First-principles data

Within r2SCAN meta-GGA, Sn4Pd3MgCa2 (P-4m2, no. 115) is found to have an ε′(633 nm) of -9.8 and an imaginary permittivity ε″ at 633 nm of 7.9.
Within r2SCAN meta-GGA, ordered Ba0.5Sr2.5Zn2 (P4/mmm, no. 123) is found to have a μ_Ba of 0.09 μ_B.